Calculated properties

MoSSe (space group Pmma), sheet, 2 layers
functional: LDA
ionization energy: 5.56 eV

AlBNP (space group No. 160), neutral P vacancy (V_P), 64-atom supercell
functional: HSE06+D3(BJ)
remark: doubtful
net spin moment of the cell: 0.250 μB
largest spin moment on one atom: 0.039 μB

V3C2 (vanadium carbide) (space group No. 63), (010) facet, 4.6 Å thick film
functional: PBEsol
work function: 4.70 eV

CaTaN2 (space group R-3m), (10-10) surface, 9.1 Å film
functional: PET-MAD-S 1.6 (machine-learned potential)
surface energy: 2.19 J/m2

ordered Ta0.5Nb0.5N (space group No. 164), neutral N vacancy (V_N), 36-atom supercell
functional: r2SCAN
density of states within about 0.4 eV of the Fermi level: 0.361 states/eV per atom

Pd5Au (space group C2/m), neutral C interstitial, 36-atom cell
functional: r2SCAN
largest shift of a host atom: 0.129 Å

Au5Cu intermetallic, (010)-cut slab, approximately 8 Å in thickness, {11-20}-oriented in the parent hexagonal frame, palladium in place of the outermost gold
functional: PBEsol
theoretical band gap: 0.00 eV

cadmium diarsenide (space group No. 98), W substitutional on Cd (W_Cd), site fraction 1/8
functional: PBEsol
remark: doubtful: the moment doesn't fit the electron count, so bands are partly filled on this k-mesh
net spin moment of the cell: 1.839 μB
largest spin moment on one atom: 0.922 μB

Mg2TiIr5B2 (magnesium titanium iridium boride) (space group No. 127), Ta substitutional on Ti (Ta_Ti), site fraction 1/4
functional: PET-MAD-S 1.6 (machine-learned potential)
substitution energy: 0.64 eV

Mn2VS4 (space group C2/m)
functional: SevenNet-l3i5 (machine-learned potential)
bulk modulus: 34 GPa

KHgS (potassium mercury sulfide) (space group No. 12), (001) facet, 7.1 Å thick film
functional: PBE0@PBE
ionization energy: 3.89 eV

SrZrSb2O8 (space group No. 65)
functional: r2SCAN+rVV10
formation energy: -2.36 eV/atom

SrRhCoO6 (space group P312)
functional: AM05+U
density of states within about 0.4 eV of the Fermi level: 0.732 states/eV per atom
spin polarisation near the Fermi level: -3.40 %
largest spin moment on one atom: 0.569 μB

Sr6PtNi (space group P-31c), Ir substituting for Pt, 1 in 4
functional: r2SCAN+rVV10
density of states within about 0.4 eV of the Fermi level: 0.618 states/eV per atom

CeCoC2 (cerium cobalt carbide) (space group No. 9)
functional: r2SCAN
shortest distance between two atoms: 1.392 Å

ordered ZnS0.25Te0.75 (space group No. 38), neutral Te self-interstitial (Te_i), 32 atoms per supercell, pure elements as reference
functional: HSE06
formation energy: 1.85 eV